DFT results

[SCAN] titanium niobium nitride TiNb5N6 (Cmmm) (remark: doubtful: it includes the strain energy of another functional's geometry): formation enthalpy = -1.28 eV/atom
[DFT (PBEsol)] sodium zinc phosphide NaZnP (P4/nmm): calculated minimum vertical band gap = 0.863 eV